Computed values

[MEAM (force field)] tetragonal Cu3Ni [I4/mmm, tetragonal], (100) slab, film thickness 5.3 Å: surface formation energy = 1.46 J/m2
[HSE06+D3] rhombohedral I2Mg [R-3m, rhombohedral], isolated sheet, 3 ML: calculated minimum direct energy gap = 4.891 eV
[r2SCAN+rVV10] Co2NiTe6 [P-31m], sheet, 1 layer: workfunction = 5.10 eV
[PBEsol] monoclinic AgCaSr [C2/m, monoclinic], (110) slab, film thickness 8.1 Å: electronic density of states near the Fermi level (within about 0.2 eV) = 0.766 states/eV per atom
[HSE06] monoclinic ordered NiCoSi0.75Ge0.25 [Pm, monoclinic]: calculated bandgap = 0.00 eV
[r2SCAN] α-PbO2-type GeO2 [Pbcn]: optical absorption threshold at 10 per micron = 5.369 eV, optical reflectivity at a wavelength of 589 nm = 11.60 %, index of refraction at 589 nm = 2.033, k (589 nm) = 0.000, index of refraction at 193 nm = 2.286, k (193 nm) = 0.323; vs experiment: GeO2 (amorphous): refractive index = 1.6 (glass)
[TM] tetragonal MgPt2Sc2 [P4/mbm, tetragonal]: calculated bandgap = 0.00 eV
[LDA] AgAuCl4, isolated sheet: E_vac − E_CBM = 6.03 eV
[LDA] TaS2 [R-3m]: electronic density of states near the Fermi level (within about 0.4 eV) = 0.456 states/eV per atom
[r2SCAN+SOC] Nb12Al3Sn [Pmmm], neutral Nb-on-Al antisite (site 2 of 2), 32-atom cell, from the pure elements (remark: doubtful: it includes the strain energy of another functional's geometry): formation energy E_f = 0.30 eV
[r2SCAN] monoclinic CsGaSe2 [C2/c, monoclinic], neutral Se vacancy (VSe), 32 atoms per supercell: average nearest-neighbor outward relaxation at the defect site = -0.187 angstrom, largest host-atom relaxation distance = 0.365 angstrom
[LDA] tetragonal Al10CuIrW4 [P4/mmm, tetragonal]: electronic density of states near the Fermi level (within about 0.4 eV) = 0.401 states/eV per atom
[GAM] monoclinic Pb3S2Se [P21/m, monoclinic]: calculated bandgap = 0.66 eV
[HSE06] monoclinic LaO5SiY [Pc, monoclinic]: ΔEf = -3.47 eV/atom
[PET-MAD-S 1.6 (machine-learned potential)] monoclinic Sb6Y5Zr [C2/m, monoclinic]: bulk modulus = 62 GPa
[r2SCAN+rVV10] triclinic F12MnTa2 [P-1, triclinic], isolated sheet, layer count 1: avg. NN distance rNN = 1.915 angstrom, vertical height h between the lowest and highest atoms = 7.559 angstrom, lattice parameter a = 4.977 angstrom, unit cell dimension b = 5.469 angstrom
[HSE06] cubic BiInTi6 [Pm-3, cubic]: electronic density of states near the Fermi level (within about 0.4 eV) = 1.173 states/eV per atom
[r2SCAN] CdBr2, Tl substituting for Cd in a sheet, 1 in 12: substitution energy E_sub = 1.55 eV
[optB88-vdW] BaSrAg2Zn2 [P-3m1] (remark: doubtful: it includes the strain energy of another functional's geometry): ΔEf = -0.34 eV/atom
[PET-OMat-S (machine-learned potential)] Pb3Sn2S5 [C2/m], (010) surface, 8.2 Å film: surface formation energy = 0.19 J/m2
[vdW-DF2] Zr3NbC2N2 [R-3m], neutral Zr-on-Nb antisite, 32-atom cell, from the pure elements (remark: doubtful: it includes the strain energy of another functional's geometry): formation energy E_f = -0.40 eV
[PET-OMAD-S (machine-learned potential)] Pb3SeTe2 [P-1], neutral Te vacancy (site 2 of 3), 24-atom cell, from the pure elements: formation energy E_f = 2.09 eV
[HSE06] rhombohedral C2N2Nb3Ti [R3m, rhombohedral], C-site Se (SeC) (next to 3 Nb and 3 Ti), substituted fraction x = 1/8 (remark: doubtful): substitution energy E_sub = 2.82 eV
[PBEsol] tetragonal Co2IrNiTi8 [I4/mmm, tetragonal]: volume per atom = 14.1 Å^3/atom